Simulation summary

Formula; Space group; System; Theory; Remark; Substitution energy E_sub [eV]
tetragonal Mg4P2Se; P4/mmm, #123; Cl on the Se site (Cl_Se), 1/4 substitution; GGA-PBE; doubtful: it includes the strain energy of another functional's geometry; -1.00
BaAlSiH; P3m1; Sn substituting for Al, under +0.5% of biaxial strain in the (0001) plane (on the ordered crystal's own axes), 1 in 9; PBE+rVV10L; doubtful: it includes the strain energy of another functional's geometry; 0.76
rhombohedral PtHg2GaPb2; R-3m, #166; Zn on the Ga site (Zn_Ga), 1/4 substitution; r²SCAN; doubtful: it includes the strain energy of another functional's geometry; -0.02
HfTi3N4; Cmmm; Bi substituting for Ti (site 1 of 2), 1 in 12; r²SCAN; -; 8.83